DFT results

hydroxylated monoclinic HfO2(-111), with 2.3 terminal OH and 2.3 bridging OH per nm², C atom (in C3H7AlO; bonded to H, O and 2 C) of the adsorbed product of the step O-H* + O-AlMe(OiPr)* → (O)2Al(OiPr)* + CH4 (earlier: AlMe2(OiPr) monomer binds at O-H and loses Me as CH4), coverage 0.76 per nm²; r2SCAN ΔSCF on r2SCAN+rVV10 geometries (remark: its lab check passed, but had no case like this; the product may have lower forms); BE(C 1s) relative to E_vac of the surface prior to adsorption (single-line experimental calibration): 291.47 eV
α-cristobalite SiO2(101) with 4.9 single silanols per nm², C atom (in C8H21N2Sn; bonded to 3 C and Sn) of the adsorbed product of the step O-H* + Sn(tBu)(NMe2)3 → O-Sn(tBu)(NMe2)2* + HNMe2, coverage 0.61 per nm²; r2SCAN ΔSCF on r2SCAN+rVV10 geometries (remark: its lab check passed, but had no case like this; the product may have lower forms); BE(C 1s) relative to E_vac of the surface prior to adsorption (single-line experimental calibration): 290.75 eV